Crystal	Symmetry	Theory	Mean density of states in a window of roughly ±0.2 eV centred on EF [states/eV per atom]
Ti3InSi2	P4/mmm	HSE06	0.368